Computed values

a bilayer of SnSSe (S-Sn-Se from the bottom) on GaSe midway between AbbA BcA and AbbA CaB stacking, sites lettered from the bottom, anions in capitals, strained to a common lattice
functional: DFT (LDA)
remark: not checked against measurements
ΔE relative to the AbbA BcA configuration: 24.26 meV per unit cell
van der Waals gap (distance between facing atomic planes): 3.062 Å
electrostatic potential jump from the vacuum below to the vacuum above: 173.1 mV

a bilayer of ZrSSe (Se-Zr-S from the bottom) on GaSe in AbbA AbC stacking, sites lettered from the bottom, anions in capitals, strained to a common lattice
functional: rev-vdW-DF2
remark: not checked against measurements; sensitive to the choice of valence shells
ΔE relative to the AbbA BcA configuration: 75.34 meV per unit cell
van der Waals gap (distance between facing atomic planes): 3.718 Å

a parallel bilayer of MgCl2 on GaS in AbbA AbC stacking, sites lettered from the bottom, anions in capitals, strained to a common lattice
functional: optB86b-vdW
remark: not checked against measurements
ΔE relative to the AbbA BcA configuration: 53.32 meV per unit cell
van der Waals gap (distance between facing atomic planes): 3.665 Å
electrostatic potential jump from the vacuum below to the vacuum above: 51.4 mV

AbbA CaB-stacked PtSSe/GaS heterobilayer with PtSSe on top, ordered S-Pt-Se from the bottom, sites lettered from the bottom, anions in capitals, strained to a common lattice
functional: HSE06-D3(BJ) on r²SCAN+rVV10 geometries
remark: not checked against measurements; sensitive to the layer spacing, which this method didn't relax
ΔE relative to the AbbA BcA configuration: 7.50 meV per unit cell